Formula & Symmetry & Theory & Volume [Å3/atom] \\
\hline
K2Sn(BO3)2 & R-3m & r²SCAN & 13 \\
Fe2Ru2Ir5 & C2/m & r²SCAN & 14 \\
YMgIn2 & P4/mmm, #123 & r²SCAN & 24 \\
ZrTa2 & Fd-3m, #227 & r²SCAN & 20 \\
YAgMo2O8 & C2/m, #12 & r²SCAN & 13 \\
Ca2Ir3Si & R-3m, #166 & r²SCAN & 17 \\
SmTbO2Br2 & P4mm & r²SCAN+rVV10 & 20 \\
CrPd15Cu4 & P4/mmm, #123 & r²SCAN & 14 \\